Simulation summary

Q: What does HSE give for Os_Al in sapphire (aluminum oxide) (charge -2, spin 1/2, about C1 symmetry, nucleus: O with 4 Al at 1.84 to 2.01 Å, 3.2 Å from the atom with the most spin) (remark: this charge is never the stable one)?
A: The isotropic ¹⁷O hyperfine coupling a is -6.96 MHz, the axial ¹⁷O hyperfine coupling b (A∥ = a + 2b) is -0.79 MHz, the quadrupole coupling eQVzz/h of ¹⁷O is 2.06 MHz, the field-gradient asymmetry η is 0.48, the net spin on the atom (in its Voronoi cell) is 0.006 electrons and the net s spin on the atom (in its PAW sphere) is 0.001 electrons.

Task: estimate the transition-state theory with Eckart tunneling on PW6B95-D3(BJ)//ωB97X-D3(BJ) result for Al(CH3)2Cl + BBr3 → Al(CH3)BrCl + BBr2CH3 (gas-phase ligand exchange) (remark: not checked against measurements).
Answer: log10 of the rate constant in cm³ molecule⁻¹ s⁻¹ (100 °C, high-pressure limit) -17.0, log10 of the rate constant in cm³ molecule⁻¹ s⁻¹ (200 °C, high-pressure limit) -16.6, log10 of the rate constant in cm³ molecule⁻¹ s⁻¹ (300 °C, high-pressure limit) -16.4 and log10 of the rate constant in cm³ molecule⁻¹ s⁻¹ (400 °C, high-pressure limit) -16.1

Task: estimate the LAK on r²SCAN geometries result for InAlP2, P-4m2 phase, with 1.56% of P replaced by Se (3.4 × 10^20 cm^-3) (long-range-ordered alloy, regularly spaced neutral dopants, constrained to the pristine r2SCAN cell, no SO coupling) (remark: the same calculation in HSE06 missed its lab check).
Answer: calculated change in the band gap on doping (between the host-like band edges) -0.013 eV

Q: What does HSE give for a Si vacancy near the interface of a HfO2/SiO2 stack on Si(001) (7.2 Å into the silicon beneath its SiO2-covered top (001) surface (interface 1), position bonded to 4 Si) (remark: one site in one model; a nearby site is lower; a lower state of another sort isn't counted; the defect moves or rebonds away from this site; this method missed its lab check)?
A: The transition level above valence band of Si (0/-1) is 0.52 eV, the transition level below conduction band of Si (0/-1) is 0.61 eV, the transition level above valence band of amorphous SiO2 (0/-1) is 4.49 eV, the transition level below conduction band of amorphous SiO2 (0/-1) is 2.98 eV, the transition level above valence band of amorphous HfO2 (0/-1) is 3.74 eV and the transition level below conduction band of amorphous HfO2 (0/-1) is 1.82 eV.

Task: estimate the BEEF-vdW on rescaled rev-vdW-DF2 geometries result for atomic N on the Nb(110) surface (1.6 N atoms/nm², most stable site) (remark: the same calculation in rev-vdW-DF2 missed its lab check on pure metals).
Answer: adsorption energy (N taken from gaseous NH3 minus 3/2 H2, negative if exothermic) -1.64 eV

Q: What does HSE06 on r²SCAN geometries give for an In atom (bonded to 7 O; to 6 O without the defect; 2.65 Å from the defect) at interstitial H (charge +1; as a hydroxyl; nearest metals Ga at 2.3 Å, In at 2.7 Å, Ga at 3.1 Å, In at 3.3 Å and Ga at 3.3 Å) in amorphous In-Ga oxide (In:Ga = 1:2) (remark: such values missed their lab check, which had only other elements; a learned potential made the glass)?
A: The quadrupole coupling C_Q of ¹¹⁵In is 251 MHz.

Task: estimate the r²SCAN molecular dynamics result for the aluminum recoil atom in aluminium fluoride (α-AlF3 structure, struck atom bonded to 6 F, 176-atom cell, T = 0 K, recoil along [0.3 0.7 -1 0.59] (four-index hexagonal axes), 9° off the nearest bond vector, passing 0.3 Å from the F atom 1.8 Å ahead, one 67.5 eV recoil run).
Answer: potential energy over the perfect crystal's (at 406.86 fs) 18.98 eV and potential energy over the perfect crystal's (at 609.67 fs) 12.23 eV

Q: What does DD-PBE0 on HSE06 geometries give for As on N's site next to B on Ga's site in wurtzite GaN (P63mc) (charge +1, spin 1/2, about Cs symmetry, nucleus: As with 1 B at 2.22 Å and 3 Ga at 2.30 to 2.31 Å, part of the defect and with the most spin) (remark: the isotropic part lacks core polarization)?
A: The isotropic ⁷⁵As hyperfine coupling a is 107 MHz and the axial ⁷⁵As hyperfine coupling b (A∥ = a + 2b) is 161 MHz.

Task: estimate the HSE result for Sb on Si's site next to Se on Si's site in diamond cubic Si (Fd-3m) (charge 0, spin 1/2, about C3v symmetry, nucleus: Si with 4 Si at 2.36 Å, 3.67 Å from the atom with the most spin, mean of 6 alike) (remark: probably depends on the cell's size; the isotropic part lacks core polarization).
Answer: principal ²⁹Si hyperfine value (smallest in size) -12.8 MHz, principal ²⁹Si hyperfine value (middle in size) -13.7 MHz and principal ²⁹Si hyperfine value (largest in size) -15.2 MHz

Q: What does harmonic transition-state theory on optB88-vdW//rev-vdW-DF2 give for the reaction Mo(CH2CHCH2)Cp(CO)2* → MoCp(CO)2* + CH2CHCH2* on Mo(110) precovered with 11.4 O per nm² (surface cell area 1.75 nm²) (remark: the same calculation in rev-vdW-DF2 missed its lab check on clean surfaces' barriers; the layer has a lower arrangement that the search missed; the layer rearranges into a higher form than its reference, and a lower one may exist; may be too fast, as any rise to the separated fragments isn't counted)?
A: The log10 of the reaction probability per collision from the gas (300 °C, if the layer doesn't block it) is -0.1.

Task: estimate the rev-vdW-DF2//r²SCAN+rVV10 result for the reaction Hf* + 4 Cl* + 2 PF3(g) → Hf vacancy + HfCl4(PF3)2(g) at a top Hf atom (originally bonded to 4 O and 3 Cl) on chlorinated monoclinic HfO2(-111), with 9.2 Cl per nm² (1.31 nm² cell) (remark: not checked against measurements; includes the strain of a crowded layer; may include a rearrangement of the surface).
Answer: overall reaction energy per atom removed 0.47 eV

Q: What does PBEsol on r²SCAN geometries give for vacancy-mediated La diffusion in Al1 N1 Ti2 (P6_3/mmc, no. 194) (substitutional on the Al site, paired with V_Al) (remark: not checked against measurements)?
A: The solute-vacancy binding energy (positive if they attract) is 1.05 eV.

Task: estimate the rev-vdW-DF2 result for the band of the Si-N stretch of NH2 bonded to Si (mixed with the motion of the slab's own bonds; 3 modes per cell) at the reacting site after the step N-H* + SiMe3(NMe2) → N-SiMe2(NMe2)* + CH4 on β-Si3N4(0001) with NH2 and NH coverages of 6.0 and 6.0 nm⁻² (cell area 1.5 nm²) (remark: such values missed their lab check in r2SCAN+rVV10; the product may have lower forms).
Answer: harmonic wavenumber (intensity-weighted mean) 817 cm-1

Task: estimate the rev-vdW-DF2 result for CHOH at Al-terminated ZrAl3(110) (D0₂₃ phase).
Answer: shortest bond from adsorbate C to surface Al 2.03 Å, C-H bond length within the adsorbate 1.10 Å, C-O bond length within the adsorbate 1.43 Å and O-H bond length within the adsorbate 0.98 Å

Task: estimate the GGA-PBEsol result for (Ca, Ti) co-doped layered hexagonal AlN with 8.33% Ca and 8.33% Ti on the cation sites, layers held flat (Al40Ca4Ti4N48 SQS supercell, one configuration, coherent with wurtzite (0001) at -3% biaxial strain) (remark: not checked against measurements).
Answer: energy relative to the wurtzite film 566.6 meV per formula unit

Q: What does LAK on r²SCAN geometries give for nitrogen-doped InSb (F-43m) with a dopant concentration of 2.3×10²⁰ atoms/cm³ (1.56% of the antimony replaced) (periodic impurity array (q = 0), undoped r2SCAN+rVV10 latt. params., w/o SOC) (remark: not checked against measurements; the doped cell's gap is inverted; the doped cell is a semimetal)?
A: The shift of the valence band edge on doping (aligned at the host's cores) is -0.015 eV, the spectral weight kept by the valence band edge is 96 %, the share of the valence band edge on N is 0.4 %, the shift of the conduction band edge on doping (aligned at the host's cores) is -0.436 eV, the spectral weight kept by the conduction band edge is 53 % and the share of the conduction band edge on N is 3.5 %.

Task: estimate the HSE06 on r²SCAN geometries result for an O atom (bonded to 2 In and 2 Ga; 3.24 Å from the defect) at interstitial H (charge -1; as H on metal; nearest metals Ga at 1.6 Å, Ga at 2.1 Å, In at 2.9 Å, Ga at 3.0 Å and Ga at 3.0 Å) in amorphous InGaO_x (In/Ga = 1/5) (remark: such values missed their lab check; a learned potential made the glass; usually not the lowest form at this charge).
Answer: quadrupole coupling C_Q of ¹⁷O 1.61 MHz

Task: estimate the DD-r²SCAN + one-dimensional multiphonon theory with HSE06 coupling result for N_O in C-type scandia (spin state with total moment 1 μB for defect charge +2 and 0 μB for defect charge +1) (remark: such values missed their lab check badly, and real capture can be far faster).
Answer: direct multiphonon capture cross-section at 300 K (hole capture at charge +1) 1.4e-20 cm²

Q: What does LAK give for interstitial O in a stack of amorphous Ta2O5 between TiN(001) electrodes with 5.2 more O per nm² (8.7 Å from the electrode's outer plane at interface 1, in the amorphous Ta2O5, 8.6×10¹³ per cm²) (remark: one site in one model; includes a wider rearrangement of the stack; a lone defect's would differ; only one void was searched; not checked against measurements)?
A: The formation energy at the electrode's Fermi level (against O2 molecules) is -2.93 eV.

Task: estimate the HSE result for the Ga_As–Zn_Ga center in cubic gallium(III) arsenide (ground-state structure at each charge state q) (remark: the spin is unsure).
Answer: lowest principal value of the elastic dipole (positive if it expands the crystal) (charge +1, Fermi level at the valence band top) 1.7 eV, middle principal value of the elastic dipole (positive if it expands the crystal) (charge +1, Fermi level at the valence band top) 6.5 eV and highest principal value of the elastic dipole (positive if it expands the crystal) (charge +1, Fermi level at the valence band top) 6.5 eV

Q: What does GGA-PBEsol give for the band of the torsion of OH bonded to Si (mixed with the skeletal bend at C bonded to three C and Ru; one mode per cell) at the reacting site after the step O-H* + Ru(EtCp)(dmpd) → O-Ru(dmpd)* + EtCpH (dmpd = 2,4-dimethylpentadienyl) on α-cristobalite SiO2(101) with 4.9 single silanols per nm² (1.6 nm² cell) (remark: not checked against measurements; the product may have lower forms; less sure, as it couples to atoms that were held)?
A: The infrared intensity (per cell, field normal to the surface) is 9.8 km/mol.

Task: estimate the r²SCAN result for 1.56 at.% O-substituted Si (Fd-3m, impurity density 7.7×10²⁰ cm⁻³) (periodic array of neutral dopants, at the undoped r2SCAN lattice, lowest competing form, site symmetry 3m) (remark: not checked against measurements).
Answer: energy relative to the preferred form with site symmetry mm2 0.42 eV, mean nearest-neighbor distance of O 2.214 Å, shortest nearest-neighbor distance of O 1.924 Å, longest nearest-neighbor distance of O 3.083 Å and displacement of O from the lattice site 0.73 Å

Q: What does HSE give for Ce_Hf in hafnon (hafnium orthosilicate) (remark: not checked against measurements)?
A: The emission width at 300 K (hole capture at charge -1) is 0.72 eV.

Task: estimate the transition-state theory on RPBE with PBEsol's prefactor result for a single Cu adatom on two layers of pseudomorphic Cu on Pt(111) (remark: not checked against measurements; it's partly embedded in the top layer; the added element's arrangement is assumed; the prefactor is assumed, and may be tenfold off).
Answer: rate per path of exchange with a surface atom (25 °C) 8.1e+07 s⁻¹, rate per path of exchange with a surface atom (100 °C) 7.4e+08 s⁻¹, rate per path of exchange with a surface atom (250 °C) 9.1e+09 s⁻¹ and rate per path of exchange with a surface atom (400 °C) 3.7e+10 s⁻¹